Calculated properties

| Compound | System | Theory | Remark | net GPC (Si, 400 °C) [atoms/nm²] | net GPC (Ti, 400 °C) [atoms/nm²] |
|---|---|---|---|---|---|
| TiBr$_{4}$/SiHCl$_{3}$/H$_{2}$ thermal ALD of TiSi$_{2}$ on Si-terminated C49-TiSi$_{2}$(021) (a < c < b setting) | doses: 10 Pa for 2 s then 100 Pa for 10 s then 100 Pa for 10 s, with 5 s purges | a mean-field microkinetic model on r2SCAN+rVV10//rev-vdW-DF2 (worse than guessing on published processes) | this model missed its lab check; some by-products' volatility is assumed; saturation is unsure, as dense layers rebuild the surface; etching; that may be false, as this functional puts deposition too far uphill | -0.34 | -0.17 |